Computed values

GGA-PBEsol predicts that the N_{O} defect (next to 2 Al and 1 Pt) in PtAlO4 [#109] (substitution level 1/16) has a ΔE_sub of 3.89 eV.
r²SCAN predicts that the Fe_{Cu} defect in tetragonal SrCuO2 (substitution level 1/8) (remark: doubtful: the cells may be in different spin or electronic states, so their differences needn't come from the stated change) has a ΔE_sub of -1.87 eV.
r²SCAN gives the Al_{Zn} defect in NaZnP [#194] (substitution level 1/8) a ΔE_sub of 1.05 eV.
r²SCAN+rVV10 predicts that the Mn_{As} defect in Cu3AsS4 [#121] (substitution level 1/5) has a ΔE_sub of -1.70 eV.
r²SCAN+D3(BJ)-ATM predicts that In substituting for Hf in La2Hf3O9 [I23] (1 in 6) has a ΔE_sub of 7.97 eV.
rVV10 predicts that Se substituting for S (next to 1 Zn) in Zn2In2S5 [R3m] (1 in 20) has a ΔE_sub of 0.51 eV.
SCAN+rVV10 gives the Mg_{Al} defect (site 9 of 9) in InAl9Sb10 [#1] (substitution level 1/18) a ΔE_sub of 0.41 eV.
SOGGA gives the Ni_{Ta} defect in Ta2Co [#140] (substitution level 1/16) (remark: doubtful: it includes the strain energy of another functional's geometry) a ΔE_sub of 0.68 eV.
GGA-PBEsol gives the W_{Nb} defect in La3NbO7 [#20] (substitution level 1/4) (remark: doubtful: two programs disagree under PBEsol) a ΔE_sub of 2.71 eV.
r²SCAN gives Ti substituting for In in PdIn [Pm-3m] (1 in 16) a ΔE_sub of -0.02 eV.
r²SCAN gives the Gd_{W} defect in body-centered cubic W (substitution level 1/32) (remark: doubtful) a ΔE_sub of 2.55 eV.
r²SCAN predicts that the Ta_{Zr} defect (4-fold site) in Zr4GaC2 [#63] (substitution level 1/24) has a ΔE_sub of 1.06 eV.
r²SCAN-L predicts that the W_{Sc} defect (next to 4 Ga, 3 Pd and 1 Rh) in Sc4RhPdGa2 [#166] (substitution level 1/16) (remark: doubtful: it includes the strain energy of another functional's geometry) has a ΔE_sub of 2.50 eV.
SevenNet-l3i5 (machine-learned potential) predicts that the In_{Zn} defect (site 1 of 6) in Mg2Zn6S7Se [#8] (substitution level 1/12) has a ΔE_sub of 0.71 eV.
DFT-LDA predicts that Li substituting for Ag (10-fold site) in SrAg8Ga4 [P-1] (1 in 16) (remark: doubtful: it includes the strain energy of another functional's geometry) has a ΔE_sub of -0.56 eV.
DFT-LDA predicts that Br substituting for Se (4-fold site) in LaMo6Se8 [R-3] (1 in 16) (remark: doubtful: it includes the strain energy of another functional's geometry) has a ΔE_sub of 0.04 eV.
MACE-MPA-0 (machine-learned potential) gives the Na_{Li} defect in LiLaC2N4 [#11] (substitution level 1/4) a ΔE_sub of 0.67 eV.
PET-OMat-S (machine-learned potential) gives Si substituting for Ge in GaGeSb [P-3m1] (1 in 8) a ΔE_sub of 0.25 eV.
PET-OMat-S (machine-learned potential) gives the Si_{Au} defect in NbAu2 [#191] (substitution level 1/18) a ΔE_sub of -0.03 eV.
WC gives the Zn_{Cu} defect (next to 8 Cu) in Pd3Cu4 [#148] (substitution level 1/16) (remark: doubtful: it includes the strain energy of another functional's geometry) a ΔE_sub of -0.82 eV.
MACE-MPA-0 (machine-learned potential) predicts that Cl substituting for Se (site 2 of 2) in Zn4SSeTe2 [R3m] (1 in 6) has a ΔE_sub of 0.21 eV.
GGA-PBEsol gives S substituting for O (site 3 of 4) in Ag2CuAsO4 [P1] (1 in 16) a ΔE_sub of 1.35 eV.
HSE gives the Ti_{Ca} defect (11-fold site) in Ca2AuGe2 [#12] (substitution level 1/12) a ΔE_sub of 1.73 eV.
r²SCAN predicts that the Bi_{Sn} defect (site 3 of 3) in SnSi3 [#6] (substitution level 1/6) has a ΔE_sub of 0.89 eV.